Computed values

| Compound | Case | Theory | Remark | Result |
|---|---|---|---|---|
| amorphous SiO2 with 4.1 OH groups per square nanometer | reaction O-H* + O-Si(OEt)3* → (O)2Si(OEt)2* + EtOH (later ligand exchange; following O-H* + Si(OEt)4 → O-Si(OEt)3* + EtOH; the grafted Si is bonded to one O of the surface), 1.45 nm² simulation cell | r²SCAN+rVV10 | this method missed its lab check on barriers; one patch of a glass that a learned potential made | ΔE‡ 1.20 eV; reverse activation energy from the adsorbed products 0.64 eV |
| otherwise H-passivated Si(001)-2×1 surface | reaction Ge2H5* → GeH* + GeH4(g) (elimination from an adsorbed fragment; the group's GeH3 leaves with one of its own H atoms) at the two atoms of one dimer (Si-Ge2H5 and Si-H), 2.36 nm² simulation cell | HSE06-D3(BJ)//r²SCAN+rVV10 | not checked against measurements; the saddle covers only part of the step | activation energy from the start of the reaction path 1.55 eV; reverse barrier height with respect to an intermediate 0.14 eV; overall reaction barrier, maximum energy rise from any state to a subsequent state, including product desorption 1.79 eV |